Calculated properties

compound; space group; theory; total magnetic moment per atom [μ_B/atom]
F6 Fe1 Mn1 Rb1; F-43m; hybrid DFT (HSE06); 0.00
F8 Ir1 Ru1; C2; r²SCAN+rVV10; 0.30